First-principles data

When F in the Σ11 (113) symmetric grain boundary with a [1-10] tilt axis in bcc Mo (solute in interstitial positions, 3.04 per nm² of boundary area) is calculated with r2SCAN (remark: the solute changed the boundary's structure), the minimum F-Mo distance is 2.15 angstrom, the Bader-analysis charge state of the fluorine solute (negative = electrons gained) is -0.81 e and the additional expansion perpendicular to the boundary plane vs. the clean boundary is 0.23 angstrom.